* the reaction SiCl2SiCl3* → SiCl3* + SiCl2* on Si-terminated tetragonal MoSi2(112) precovered with 7.3 N per nm², 1.24 nm² cell: RPBE//rev-vdW-DF2 (remark: the layer has a lower arrangement that the search missed; the surface itself rearranges; may include a further rebuilding of the surface; a lower path, on which other bonds change too, may exist; the clean surface's value is doubtful) energy of the transition state less that on the clean surface, both relative to the gas 1.30 eV
* gaseous GaC8H18NO in the saturated vapor over solid Ga2(C6H12NO)2(Me)4 (C6H12NO has SMILES CC([O-])=NC(C)(C)C), molecular crystal, space group P-1, hypothetical packing copied from the Al analogue: rev-vdW-DF2 (remark: this method missed its lab check on differences between like compounds; melting and decomposition are ignored; this method overstates metal-organics' vapor pressures, on average over tenfold; a free molecule has an imaginary mode; this functional's sublimation energies depend on the pseudopotentials) mole fraction (at the temperature where the vapor pressure is 1 Torr) 1
* Si32P4O74 model of phosphosilicate glass with one phosphorus atom per eight silicon atoms, reaction P=O + H2O → P(OH)-OH of one molecule with one P=O bond, at one 1.45 Å bond picked as typical, with the attacked P bonded to O at 1.45, O at 1.55, O at 1.55 and O at 1.59 Å, and the double bond's O to 1 P: PBE0-D3(BJ) on r²SCAN+rVV10 geometries (remark: the same calculation in r2SCAN+rVV10 missed its lab check on reaction energies; the glass is a bond-switching model) reaction energy (from the free gas and the empty glass, negative if favourable) 0.51 eV
* the gas-phase ligand exchange MoF5 + SiH2Cl2 → MoClF4 + SiH2ClF: PW6B95-D3(BJ)//ωB97X-D3(BJ) (remark: not checked against measurements) reaction enthalpy at 298 K -50.5 kJ/mol